{"formula": "(210) half-Heusler ScNiBi surface", "case": "non-spin-polarized", "xc": "r2SCAN+rVV10", "γ_surf [J/m^2]": 1.61}